{"compound": "WC-type molybdenum mononitride", "method": "LDA", "density of states within about 0.2 eV of the Fermi energy [states/eV per atom]": 0.521, "Fermi velocity averaged over the Fermi surface [10⁵ m/s]": 6.513}
{"compound": "tetragonal LiCo2GaS4", "space_group": "I-42m", "method": "GGA-PBEsol", "remark": "without LO-TO splitting", "highest phonon wavenumber at q = 0 (without LO–TO splitting) [cm⁻¹]": 430}
{"compound": "hexagonal LiSrP", "space_group": "P-6m2", "system": "(11-20) plane strained biaxially by -1.2%", "method": "r²SCAN", "remark": "without LO-TO splitting", "highest phonon wavenumber at q = 0 (without LO–TO splitting) [cm⁻¹]": 441}
{"compound": "hexagonal GaBNAs", "space_group": "P-6m2", "method": "HSE06+D3", "remark": "doubtful: two programs disagree under rev-vdW-DF2", "calculated E_g [eV]": 0.58}